Simulation summary

Task: estimate the SevenNet-l3i5 (machine-learned potential) result for CaPdO₃ (P6₃22) (remark: without LO-TO splitting).
Answer: maximum zone-center phonon frequency (no LO-TO splitting) 540 cm-1

Q: What does GGA-PBEsol give for elpasolite Cs₂KScCl₆ (Fm3̄m) (remark: without LO-TO splitting)?
A: The maximum zone-center phonon frequency (no LO-TO splitting) is 303 cm-1.

Task: estimate the HSE result for ordered Cd₀.₂Zn₀.₈Se₀.₄Te₀.₆ (R3m) (-1% uniaxial deformation along [11̄00]) (remark: without LO-TO splitting).
Answer: maximum zone-center phonon frequency (no LO-TO splitting) 224 cm-1

Task: estimate the DFT-LDA result for elemental fluorine (P6₃/m) (pressurized to 1 GPa) (remark: without LO-TO splitting).
Answer: maximum zone-center phonon frequency (no LO-TO splitting) 974 cm-1

Task: estimate the MACE-MPA-0 (machine-learned potential) result for Y₂Sc₃AgSe₈ (R3m) (remark: without LO-TO splitting).
Answer: maximum zone-center phonon frequency (no LO-TO splitting) 262 cm-1

Q: What does PET-OMat-S+D3(BJ) (machine-learned potential) give for triiodoborane (P6₃/m) (remark: without LO-TO splitting)?
A: The maximum zone-center phonon frequency (no LO-TO splitting) is 676 cm-1.

Q: What does MACE-MPA-0 (machine-learned potential) give for L10 CoPt (P4/mmm) (-2.4% uniaxial strain along [110]) (remark: without LO-TO splitting)?
A: The maximum zone-center phonon frequency (no LO-TO splitting) is 194 cm-1.

Q: What does r²SCAN give for Ti3Co2Ir3 (P-62m) (-3.6% uniaxial strain along [0001]) (remark: without LO-TO splitting)?
A: The maximum zone-center phonon frequency (no LO-TO splitting) is 281 cm-1.

Task: estimate the r²SCAN result for Rb₂SCl₆ (Fm3̄m) (+0.5% uniaxial deformation along [111]) (remark: without LO-TO splitting).
Answer: maximum zone-center phonon frequency (no LO-TO splitting) 342 cm-1

Q: What does PET-OMAD-S+D3(BJ) (machine-learned potential) give for NaPt2S3 (R-3m) (on the lattice of NaPt2Se3) (remark: doubtful: it relaxed to a cell whose proportions differ from the given one's by over 8%; without LO-TO splitting)?
A: The maximum zone-center phonon frequency (no LO-TO splitting) is 353 cm-1.

Task: estimate the BEEF-vdW result for Al₂NP (P3m1) (remark: without LO-TO splitting).
Answer: maximum zone-center phonon frequency (no LO-TO splitting) 715 cm-1

Task: estimate the HSE result for ZrZnInAl (Pmmm) (remark: without LO-TO splitting).
Answer: maximum zone-center phonon frequency (no LO-TO splitting) 300 cm-1